Simulation summary

As2 Ga4 In1 P3 [P1] by HSE06+D3(BJ) (remark: doubtful: it includes the strain energy of another functional's geometry) → energy of mixing from InGa4As5 and InGa4P5 in the I-4 structure 2.350 meV/atom